DFT results

| Crystal | Space group | Case | Method | Remark | ΔE_sub [eV] |
|---|---|---|---|---|---|
| ordered Li3Cd0.5Zn0.5 | R-3m, #166 | copper substitutional on lithium (next to 1 Cd, 10 Li and 3 Zn), 1 of 24 replaced | PET-OMat-S (machine-learned potential) | - | 0.00 |
| HfSnS3Se | P3m1 | As substituting for Se, 1 in 4 | PBE+D3(BJ) | - | 2.15 |
| ordered Hf0.75Zr0.25O2 | P1, #1 | phosphorus substitutional on oxygen (site 8 of 8), 1 of 16 replaced | DFT (PBE) | doubtful | 7.82 |
| ordered GaTe0.25Se0.5S0.25 | P3m1, #156 | nitrogen substitutional on sulfur, 1 of 4 replaced | PET-OMat-S+D3(BJ) (machine-learned potential) | - | 2.25 |
| NbSnS2 | P63/mmc | P substituting for S, 1 in 16 | MACE-MPA-0 (machine-learned potential) | - | 1.45 |
| ordered Mg0.25Cd0.25Zn0.5O | Amm2, #38 | tin substitutional on cadmium, 1 of 4 replaced | DFT-LDA | doubtful: it includes the strain energy of another functional's geometry | -0.31 |
| MoS2Se2Ta | R3m, #160 | antimony substitutional on selenium (next to 3 Mo), 1 of 8 replaced | PBE+D3(BJ) | - | 1.62 |
| Au5CuSn6 | C2/m | Cd substituting for Au (site 1 of 3), 1 in 15 | r²SCAN+SOC | doubtful: it includes the strain energy of another functional's geometry | 0.60 |
| zinc chromite | I41/amd, #141 | copper substitutional on zinc, 1 of 4 replaced | DFT (PBEsol) | - | 1.83 |
| CoFe2Ni2 | I4/mmm, #139 | gallium substitutional on nickel, 1 of 10 replaced | DFT (r2SCAN) | doubtful: it includes the strain energy of another functional's geometry | -0.59 |
| ordered InAs0.25P0.75 | P-43m, #215 | tin substitutional on phosphorus, 1 of 12 replaced | DFT (r2SCAN) | - | 1.82 |
| Li2TaNbO6 | R3 | Cd substituting for Li (site 1 of 2), 1 in 8 | PW91 | doubtful: it includes the strain energy of another functional's geometry | 3.72 |